{"compound": "fluorite-type PtSn2(311) slab", "space_group": "Fm-3m", "system": "7.8 Å film", "method": "HSE06", "DOS near EF (about ±0.2 eV) [states/eV per atom]": 0.332}
{"compound": "CuMgNiY(110) slab", "space_group": "F-43m", "system": "9.2 Å film", "method": "HISS+SOC", "work function [eV]": 2.97}
{"compound": "anti-PbCl2-type rubidium telluride(010) slab", "system": "5.5 Å film", "method": "optB88-vdW", "E_vac − E_VBM [eV]": 2.76, "measured": "Rb2Te (phase not stated): ionisation energy = 3.7 eV (photoemission threshold)"}
{"compound": "AuTiTl", "space_group": "F-43m", "method": "r2SCAN+D3(BJ)-ATM", "calculated energy band gap [eV]": 0.41}
{"compound": "HfN2W3", "space_group": "P4mm", "system": "point defect V_N (q = 0) (next to 4 Hf and 2 W), 24-atom cell", "method": "optPBE-vdW", "DOS near EF (about ±0.4 eV) [states/eV per atom]": 0.419}
{"compound": "Nb3Ni5Sb5", "space_group": "C2", "system": "point defect Ni_Sb (q = 0) (site 2 of 3), 26-atom cell, from the pure elements", "method": "PET-OMat-S (machine-learned potential)", "energy of formation [eV]": 2.59}
{"compound": "AgZn2Zr(110) slab", "space_group": "Fm-3m", "system": "6.8 Å film", "method": "HSE06", "work function [eV]": 4.24}
{"compound": "Ga3MgPt3", "space_group": "R-3", "method": "PBEsol", "DOS near EF (about ±0.4 eV) [states/eV per atom]": 0.264, "G_VRH [GPa]": 56.47, "VRH Young's modulus [GPa]": 150.4, "c11 [GPa]": 225.1, "c12 [GPa]": 108.8, "c13 [GPa]": 110.0}
{"compound": "L21 InNi2Sc", "method": "vdW-DF3-opt1", "DOS near EF (about ±0.4 eV) [states/eV per atom]": 0.663}
{"compound": "In6S2Se3", "space_group": "C2/m", "system": "point defect V_Se (q = 0) (6-fold site), 33-atom cell", "method": "optB88-vdW", "DOS near EF (about ±0.4 eV) [states/eV per atom]": 0.328}
{"compound": "Cu3MgZn2", "space_group": "P63/mmc", "method": "PBEsol", "heat of formation [eV per atom]": -0.09}
{"compound": "Ag4Au4Sn(110) slab", "space_group": "I4/mmm", "system": "6.3 Å film", "method": "PBEsol", "work function [eV]": 4.65}
{"compound": "C5Ta4Zr", "space_group": "I4/mmm", "method": "PET-OMAD-S (machine-learned potential)", "c44 [GPa]": 111.6, "polycrystalline Poisson's ratio ν (Hill average)": 0.269, "polycrystalline longitudinal sound velocity [km/s]": 6.193, "polycrystalline shear wave velocity [km/s]": 3.482, "ΘD (elastic) [K]": 515.1, "measured": "C5Ta4Zr (Fm-3m): Poisson's ratio = 0.212 (298 K, about 89% dense)"}
{"compound": "AsGa4In2N5", "space_group": "P3", "system": "point defect Ga_i (q = 0), 36-atom cell, from the pure elements", "method": "HSE06", "remark": "doubtful: it includes the strain energy of another functional's geometry", "energy of formation [eV]": 6.14}
{"compound": "CN4Ta3V2", "space_group": "P-6m2", "system": "point defect Zr_Ta (site 1 of 2), 1 in 12", "method": "r²SCAN", "unit-cell edge length a [angstrom]": 2.901, "lattice parameter c [angstrom]": 13.92, "average of the 6 shortest interatomic distances from the doping site [angstrom]": 2.252, "relative change in mean atomic volume [%]": 0.713}
{"compound": "Cs4Rb2SbBi", "space_group": "P-6m2", "method": "PBEsol", "DOS near EF (about ±0.4 eV) [states/eV per atom]": 0.665}
{"compound": "FeHf4P", "space_group": "P4/mcc", "system": "point defect As_P, 1 in 4", "method": "rMGGAC", "DOS near EF (about ±0.4 eV) [states/eV per atom]": 0.808}
{"compound": "MgCu2SiS2Se2", "space_group": "Fmm2", "system": "(110) surface, 5.5 Å film", "method": "HSE06", "surface energy σ [J/m²]": 0.45}
{"compound": "LiRhSnZr", "space_group": "F-43m", "system": "point defect Ni_Rh, 1 in 8", "method": "SevenNet-0 (machine-learned potential)", "substitutional energy [eV]": 0.54}
{"compound": "ZrTi2Nb2N5", "space_group": "I4mm", "system": "(110) surface, 6.5 Å film", "method": "HSEsol", "remark": "doubtful", "DOS near EF (about ±0.2 eV) [states/eV per atom]": 0.302}
{"compound": "CuSiSr2(11-20) slab", "space_group": "R3m", "system": "6.2 Å film", "method": "r²SCAN", "surface energy σ [J/m²]": 0.72}
{"compound": "BiSb2Te4", "space_group": "R-3m", "system": "sheet, 1 layer", "method": "BEEF-vdW", "remark": "doubtful: differences from other cells or methods may come from unequal k-meshes, smearings or other settings", "cleaving energy [J/m²]": 0.22}
{"compound": "Br2Cl2Cs2I2Ta", "space_group": "Fmmm", "method": "r2SCAN+SOC", "heat of formation [eV per atom]": -1.62}
{"compound": "AgF12Nb2", "space_group": "P-1", "method": "SG4", "remark": "doubtful: it includes the strain energy of another functional's geometry", "heat of formation [eV per atom]": -2.61}